DFT results

With r2SCAN+DMFT at 600 K, paramagnetic, we obtain for O4 Re1 Ru1 in P-421m, #113 (double counting: following, bands: r2scan, kelvin: 600) a charge gap of the paramagnetic DMFT solution of 0.0 eV, an effective mass enhancement from dynamical mean-field theory of 1.00, a largest screened local moment along one axis from paramagnetic DMFT of 0.07 μ_B and a maximum root-mean-square z component of the instantaneous local moment in DMFT of 1.30 μ_B.

Calculations on Ca3 N3 Tl1 in P4/mmm, #123 with r²SCAN yield a cell volume per atom of 17.0 Å^3/atom.

Calculations on NiAs-type MnTe (transition: Néel) with HSE06 fit to orders yield a mean-field Néel temperature T_N from HSE06 energy mapping of 515 K, a Weiss temperature θ from exchange constants fitted to HSE06 spin-configuration energies of -578 K, a HSE06 spin-wave bandwidth from exchange constants fitted to magnetic orderings of 55 meV and a spin-wave velocity v_sw from exchange constants fitted to magnetic orders in HSE06 of 24.7 km/s. In experiments on it, the Curie-Weiss temperature is -690 K (hexagonal, polycrystal, magnetic susceptibility).

Calculations on La1 Pd2 Ti4 in Pmmn, #59 with r²SCAN yield a cell volume per atom of 19.5 Å^3/atom.

With HSE, we obtain for Ag1 Mn1 O8 Se2 in P-1, #2 a formation energy per atom of -0.82 eV per atom.

With r²SCAN, we obtain for Sr2CuNiCoFeN4 in P4mm a formation energy per atom of -0.39 eV per atom.

Calculations on fluorite-type HgF2 with r²SCAN yield a G-modulus of 19 GPa and a Young modulus of 53 GPa.

With r2SCAN+DMFT at 600 K, paramagnetic, we obtain for perovskite LaTiO3 in Pnma, #62 (double counting: following, kelvin: 600) a largest screened local moment along one axis from paramagnetic DMFT of 0.89 μ_B.

Calculations on Al1 Bi2 Cu1 S5 in Pmm2, #25 with r2SCAN+rVV10 yield a calculated density of 5.67 g cm⁻³, a formation energy with respect to competing phases of 82 meV per atom and an atomization energy per atom of 3.75 eV per atom.

With r2SCAN+rVV10, we obtain for Fe1 Ge1 Sc1 Se5 in P21/m, #11 a calculated electronic band gap of 0.27 eV.

With r²SCAN, we obtain for N5 Nb1 W1 Zr1 in P21/c, #14 a cell volume per atom of 13.3 Å^3/atom.

With r²SCAN, we obtain for SnGeC in P-3 a formation energy per atom of 0.05 eV per atom.

With r²SCAN, we obtain for Nb1 Ni2 Si1 in Pnma, #62 a cell volume per atom of 12.7 Å^3/atom.

Calculations on As2 Ga1 Mn1 O8 in I-4, #82 with HSE yield a calculated smallest direct gap of 3.63 eV, a calculated density of 3.41 g cm⁻³ and a formation energy with respect to competing phases of 49 meV per atom.

With r²SCAN, we obtain for Be3 Mn1 in Pmm2, #25 a G-modulus of 145 GPa and a Young modulus of 301 GPa.

Calculations on I5 O3 W3 in P21/c, #14 (non-spin-polarized) with r2SCAN+rVV10 yield a calculated density of 6.66 g cm⁻³ and an atomization energy per atom of 4.65 eV per atom.